Calculated properties

unimolecular decomposition of CoHCl(g) to CoH(g) and Cl(g) by r2SCAN-D4//ωB97X-D3(BJ) (remark: not checked against measurements) -> bond dissociation energy (BDE) at 0 K 3.96 eV
amorphous multicomponent oxide with In, Ga and Zn cations in a mole ratio of 1:2:1, Zn atom (neighbours O at 1.98, 1.99, 2.16, 2.22 and 2.34 Å; nearest metal Ga at 3.22 Å; 2.44 Å from the defect) at interstitial H (charge +1; as a hydroxyl; nearest metals Ga at 2.4 Å, Ga at 2.4 Å, Zn at 2.4 Å, Ga at 2.7 Å and Zn at 2.9 Å) by r2SCAN (remark: not checked against measurements; a learned potential made the glass; without the cell's charged background, about 0.2 eV higher per unit of positive charge; with the core hole its sign may differ) -> initial-state Zn 1s core-level shift (CLS) from the mean Zn binding energy in the defect-free film 0.29 eV, initial-state chemical shift of the Zn 1s XPS binding energy from the same atom's defect-free value 0.42 eV
an extra Ru atom in organosilicate glass (SiCOH) with one methyl group to three Si, charge -1, Fermi level at mid-gap, mean over cells' lowest sites by HSE06 on r2SCAN geometries (remark: not checked against measurements; the glass is a bond-switching model) -> solution energy relative to a free Ru atom 0.72 eV
reactant-complex minimum on the gas-phase potential energy surface for the oxidative addition RhCl(PF3) + SiH2Cl2 → Rh(SiH2Cl)Cl2(PF3), on the triplet surface by ωB97X-D3(BJ) -> ΔS(298 K, 1 bar) relative to separated reactants -164.3 J/(mol K), bond length d_Rh–H of the additional bond between the two reacting species 1.88 angstrom, Rh-H Mayer bond order (extra bond between the reactants) 0.29, q_Hirshfeld (first reactant fragment) -0.08 e, N_α − N_β on the first reactant fragment 1.74